First-principles data

compound & symmetry & theory & result \\
\hline
BaAu2Ga5 & Immm & r²SCAN & field gradient Vzz (Ba) 6.88 ×10²¹ V/m²; field gradient's asymmetry (Ba) 0.28; quadrupole coupling size (Ba) 39.3 MHz; highest NQR line (Ba) 19.9 MHz \\
monoclinic GdAg$_{3}$P$_{2}$S$_{8}$ & C2/c & r²SCAN & field gradient Vzz (Gd) 9.25 ×10²¹ V/m²; field gradient's asymmetry (Gd) 0.68; quadrupole coupling size (Gd) 284 MHz; highest NQR line (Gd) 153 MHz; field gradient Vzz (P) 1.35 ×10²¹ V/m²; field gradient's asymmetry (P) 0.40 \\